[DFT (LDA)] ordered AlAs0.875Sb0.125 (R3, rhombohedral): formation energy per atom = -0.29 eV/atom
[DFT-HSE06] SrLa2SnO6 (R-3): formation energy per atom = -2.89 eV/atom
[SCAN+rVV10] IrCoZnGa (F-43m, cubic): formation energy per atom = -0.27 eV/atom
[OFR2] In2CaGe (Fm-3m, cubic): formation energy per atom = -0.11 eV/atom
[DFT-HSE06] CaNaAuGeS4 (C2, monoclinic) (remark: doubtful: it includes the strain energy of another functional's geometry): formation energy per atom = -0.95 eV/atom
[MACE-MPA-0 (machine-learned potential)] Ti4CoPd (P4/mmm): formation energy per atom = -0.37 eV/atom
[TM] UZnGa (P63/mmc, hexagonal): formation energy per atom = -0.14 eV/atom
[DFT (LDA)] ordered ZnPb2I5.5Br0.5 (Pm, monoclinic) (remark: doubtful: it includes the strain energy of another functional's geometry): formation energy per atom = -0.85 eV/atom
[DFT-r2SCAN] NaPbCoH6 (F-43m): formation energy per atom = -0.05 eV/atom
[DFT-PBEsol] ZnSiO3 (Pnma, orthorhombic): formation energy per atom = -2.18 eV/atom [experimental value: ZnSiO3 (phase not stated): formation enthalpy = -1260 kJ/mol (298 K)]
[r2SCAN+rVV10] Mo2CrRuN4 (P-3m1, trigonal), ordered P-3m1 structure with 9% unlike-atom pairs: formation energy per atom = -0.22 eV/atom
[SevenNet-0 (machine-learned potential)] AuSnP (C2) (remark: doubtful: it relaxed to a cell whose proportions differ from the given one's by over 8%): formation energy per atom = -0.12 eV/atom
[DFT-HSE06] UCoP2 (I4/mmm) (remark: doubtful: it includes the strain energy of another functional's geometry): formation energy per atom = -0.93 eV/atom
[DFT-HSE06] PbSn2Se3 (P-3m1, trigonal): formation energy per atom = -0.46 eV/atom
[DFT-PBEsol] Ag2CuAsTe4 (I-4, tetragonal): formation energy per atom = 0.04 eV/atom
[DFT-PBEsol] CsRbPb2Br6 (P4/mmm): formation energy per atom = -1.38 eV/atom
[DFT-r2SCAN] GaAl2Bi3 (P3m1, trigonal): formation energy per atom = -0.01 eV/atom
[AM05] HfNb3Co8Al4 (Pm-3m) (remark: doubtful: it includes the strain energy of another functional's geometry): formation energy per atom = -0.46 eV/atom
[MACE-MPA-0 (machine-learned potential)] Zr2Pt7 (C2/m): formation energy per atom = -0.74 eV/atom
[TM] Ta3WSe6 (R3) (remark: doubtful: it includes the strain energy of another functional's geometry): formation energy per atom = -0.43 eV/atom
[MACE-MPA-0 (machine-learned potential)] MgHfRh4Zn2 (I4mm): formation energy per atom = -0.69 eV/atom
[DFT-r2SCAN] triclinic double perovskite Sr2MgMoO6 (remark: doubtful: it includes the strain energy of another functional's geometry): formation energy per atom = -2.95 eV/atom
[r2SCAN+rVV10] TaNb3C2N2 (P3m1): formation energy per atom = -0.86 eV/atom
[MS-B86bl] MnCo2InN (P4/mmm, tetragonal) (remark: doubtful: it includes the strain energy of another functional's geometry): formation energy per atom = 0.00 eV/atom